First-principles data

With TASK on r2SCAN+rVV10 geometries, we obtain for a ferroelectric Pca2_1 Hf$_{0.5}$Zr$_{0.5}$O$_2$(001) film sandwiched between W(110) electrodes under short-circuit conditions (8 cation planes thick, ordered alloy, bcc W strained to fit the film, abrupt single-domain model, polarization counted from cubic fluorite, with Ti in place of the metal of the electrode's first plane at its top interface, at the top electrode) (remark: the same calculation in r2SCAN+rVV10 missed its lab check; a band edge is near the Fermi level in r2SCAN+rVV10, so carriers may spill into the film; electrons in the film probably pin an interface's barrier; includes any change in the interface's bonding) a ΔΦ$_B$ for electrons (P away from electrode − P toward electrode) of 1.14 eV.
Calculations on the reaction O-H* + Sn(OMe)4 → O-Sn(OMe)3* + MeOH (first ligand exchange) on hydroxylated β-Ga$_2$O$_3$ substrate, (010) face, OH site density 5.8 nm^-2 (terminal) and 5.8 nm^-2 (bridging) (1.37 nm² cell) with ωB97M-V//r2SCAN+rVV10 (remark: not checked against measurements; other bonds change too) yield an E$_{ads}$ before reaction (negative = bound) of -3.83 eV.
With PBEsol ΔSCF on r2SCAN+rVV10 geometries, we obtain for an N atom (bonded to 2 H and C, and to Hf of the surface) of intact adsorbed tBuNH2 on amorphous HfO$_2$ with 6.7 OH groups/nm² (coverage 0.84 per nm²) (remark: its lab check passed, but had no case like this; one small patch, and a learned potential made the glass) a binding energy E$_b$ of the nitrogen 1s level with respect to the vacuum level of the surface without adsorbates (calibrated to one measured line) of 404.15 eV.
With DD-PBE0, we obtain for one H trapped in an O vacancy in amorphous SnO$_2$ (mean over sites, Fermi level at the conduction band minimum, against ½O2 and ½H2) (remark: a learned potential made the glass; not checked against measurements; some of its traps are shallow in r2SCAN, and may ionise in a larger cell; at some sites another trap is over 1 eV lower) a formation energy in charge state -1 of 3.92 eV.
Calculations on an O atom (bonded to 3 In; 3.36 Å from the defect) at an O vacancy (charge 0; the missing O was bonded to 3 In; nearest metals In at 1.6 Å, In at 2.2 Å, In at 2.6 Å, In at 2.8 Å and Ga at 3.0 Å) in indium gallium oxide (amorphous, 3 In per 1 Ga) with DFT (r2SCAN) (remark: such values missed their lab check; a learned potential made the glass) yield a ¹⁷O QCC (C_Q) of 4.61 MHz and a quadrupolar asymmetry parameter η$_Q$ of 0.38.
With HSE06 ΔSCF, we obtain for a Si atom (bonded to 1 H at 1.49 Å and 3 Si at 2.31 to 2.33 Å; bonded to the added H; 2.1 Å into the Si from the interface) at a Si vacancy with added H (charge 0; spin moment 1 μB; 3.0 Å into the Si from the interface) in a stack of SiO$_2$ on (001) silicon (model 3) (remark: atoms' shifts narrowly missed their lab check; one small model of the interface; the mean of any spin-split line; atoms move off their sites; the frozen core made Si's shifts 12% too large in test molecules) a XPS binding-energy shift of Si 2p from the same atom's defect-free value of -0.02 eV.
Calculations on one HF molecule in amorphous SiOₓ with x = 1.75 (modelled as Si40O70) (at one cell's bottleneck, centred 2.72 Å from the nearest atom of the undisturbed glass, closest contact H to O 2.05 Å) with r2SCAN on r2SCAN+rVV10 geometries (remark: not checked against measurements; the glass is a bond-switching model) yield an overall permeation barrier along the optimal minimum-energy path (MEP) through the glass, referenced to the isolated gas species of -0.11 eV and an energy barrier for diffusion along the easiest path through the glass (highest point minus lowest-energy site) of 0.41 eV.
Calculations on a C atom (bonded to 3 H and C; one of 4 alike) of intact adsorbed Hf(NEtMe)4 on pristine C54 TiSi$_2$(001) (coverage 0.64 per nm²) with r2SCAN+rVV10 (remark: the thin slab distorts; the surface is metastable, as it has a lower form) yield a d(C–H) of 1.09 Å, a bonded C–C distance of 1.53 Å and a height along the surface normal, measured from the adsorbate-free slab's topmost heavy atom of 3.8 Å.